DFT results

GaB3N4 (space group P-43m) was studied in GGA-PBEsol, where its CBM effective mass equals 0.50 m_0.
Within GGA-PBEsol, Rb2CaZn2Se3S (space group Cm) is found to have a CBM effective mass of 0.23 m_0.
Zr2Pt2GaBi (space group I-42d) was studied in HSEsol+SOC, where its CBM effective mass equals 0.75 m_0.
Ti2Ni2AlBi (space group I-42d) was studied in HISS+SOC, where its CBM effective mass equals 0.52 m_0.